Calculated properties

Ni2PtAl3 (space group P4/mmm)
functional: r2SCAN meta-GGA
volume: 12.6 Å³ per atom

Li₄MnCr₃O₈ (space group No. 12)
functional: r²SCAN+U
largest atomic moment: 3.34 μB
magnetisation: 0.00 T
lead of parallel spins over the best other order: -39 meV per magnetic atom